Formula  System  Functional  Remark  Core-level O 1s binding energy (from the vacuum level of the adsorbate-free surface, calibrated to one measured line) [eV]  Core-level O 1s binding-energy shift (relative to the substrate's own line) [eV]  Initial-state part of the O 1s shift (relative to the substrate's own line) [eV]  Final-state (screening) part of the O 1s shift (relative to the substrate's own line) [eV]
dehydrated a-SiO2 surface carrying free OH groups (1.4 per nm²) alongside strained, exposed Si atoms  O atom (in C2F3O2; bonded to C, and to Si of the surface) of reacted CF3COOH (split into C2F3O2 (on Si) and H (on O)), adsorbed at an areal density of 0.69/nm²  r2SCAN ΔSCF on r2SCAN+rVV10 geometries  its lab check passed, but had no case like this; one small patch, and a learned potential made the glass; the surface is metastable, as it has a lower form; other products may be lower  539.80  1.63  1.50  0.13